Formula  System  Method  Remark  Result
adsorbate-free Ru (0001) facet  surface Ru atom (bonded to 9 Ru, and to F of the adsorbate; level with the adsorbate-free surface's top heavy atom; one of 3 alike) beside intact adsorbed TaF5, adsorption density 0.99 nm⁻²  PBEsol ΔSCF on r2SCAN+rVV10 geometries  its lab check passed, but had no case like this  EB(Ru 3d5/2) (EF = 0, calibrated to one experimental line) 279.83 eV; EB(Ru 3d5/2) − EB(substrate Ru 3d5/2) -0.16 eV
clean RuAl(110) surface  surface Ru atom (bonded to 6 Al and 4 Ru, and to 2 C of the adsorbate; 0.2 Å above the adsorbate-free surface's top heavy atom; one of 2 alike) beside intact adsorbed aniline, adsorption density 1.00 nm⁻²  r2SCAN ΔSCF on r2SCAN+rVV10 geometries  its lab check passed, but had no case like this; its calibration, in a metal, may not carry over  EB(Ru 3d5/2) (EF = 0, calibrated to one experimental line) 278.88 eV